Within rVV10, tetragonal CaMg2NAs (P4/mmm) is found to have a volume of 17.6 Å³/atom. tetragonal ordered Mg0.5Zn0.5O (P4/mmm) (-3% uniaxial deformation along [110]) was studied in DFT (LDA), where its volume equals 9.1 Å³/atom. CsYIn2I6 (R3) was studied in DFT-PBEsol, where its volume equals 46.7 Å³/atom. Within DFT-PBEsol, tetragonal B2CSe (I-42d) is found to have a volume of 9.7 Å³/atom. Within DFT (r2SCAN), rhombohedral Ba3Sc4O9 (R-3) is found to have a volume of 14.4 Å³/atom. Sc2CuGa3 (Pmm2) was studied in BEEF-vdW, where its volume equals 17.5 Å³/atom. monoclinic InGa4AlNP5 (Cm) was studied in DFT (LDA), where its volume equals 18.9 Å³/atom. triclinic Mg2Si2P2SbAs (P1) was studied in MACE-MPA-0+D3(BJ) (machine-learned potential), where its volume equals 23.0 Å³/atom. Ta2Co3Al (Cmmm) was studied in PET-OMat-S (machine-learned potential), where its volume equals 13.4 Å³/atom. Within DFT (r2SCAN), monoclinic Na3RbAg2Bi2 (Pm) is found to have a volume of 30.8 Å³/atom. tetragonal ScRhAu2 (P4/mmm) was studied in DFT-PBEsol, where its volume equals 16.2 Å³/atom. Within PET-OMAD-S (machine-learned potential), trigonal InAl5As4Sb2 (P3m1) is found to have a volume of 25.6 Å³/atom. tetragonal CsNaPdH2 (I4mm) was studied in DFT-PBEsol, where its volume equals 21.6 Å³/atom. SrCa4S5 (C2/m) was studied in MACE-MPA-0 (machine-learned potential), where its volume equals 24.3 Å³/atom. tetragonal Ti4RuPd (P4/mmm) (-1% equibiaxial strain in (001)) was studied in hybrid DFT (HSE06), where its volume equals 15.3 Å³/atom. Within PET-OMat-S (machine-learned potential), tetragonal B2NP (P-4m2) (+2.4% equibiaxial strain in (110)) is found to have a volume of 9.0 Å³/atom.